Computed values

Crystal  System  Theory  Remark  A_iso(¹¹⁵In) [MHz]  Anisotropic ¹¹⁵In hyperfine interaction constant b (A∥ = a + 2b) [MHz]
c-In2O3  F interstitial defect complexed with a substitutional Ge impurity at the In site, charge +1, spin 1/2, on the In site with 6 O at a mean 2.18 Å, about C1 symmetry, nucleus: In with 1 F at 2.14 Å and 6 O at 2.14 to 2.29 Å, 2.29 Å from the atom with the most spin  r2SCAN on HSE06 geometries  a lower, rearranged state exists; the isotropic part lacks core polarization  -31.6  -1.04